formula & space group & method & remark & energy relative to the Pm-3m phase [meV/atom] \\
\hline
PbZrO3 & Pnma & SevenNet-l3i5 (machine-learned potential) & - & -48.97 \\
tetragonal perovskite PbTiO3 & - & PBEsol+U & doubtful: it includes the strain energy of another functional's geometry & -7.91 \\
PbHfO3 & P4mm, #99 & PBE & - & -25.17 \\
white tin (Sn) & - & r2SCAN+D3(BJ) & doubtful: it includes the strain energy of another functional's geometry & -41.48 \\